Calculated properties

crystal, space group, functional, states at Fermi level with spin-orbit coupling [per eV per atom]
Pd3Te2, P21/m, r²SCAN, 0.53